{"compound": "WC-type MoN", "space_group": "P-6m2", "method": "PET-OMat-S (machine-learned potential)", "remark": "doubtful: it includes the strain energy of another functional's geometry", "energy relative to the NiAs type structure [meV/atom]": 81.46}
{"compound": "CrSe", "space_group": "P63mc", "method": "r2SCAN", "remark": "doubtful: it includes the strain energy of another functional's geometry", "energy relative to the NiAs type structure [meV/atom]": 160.2}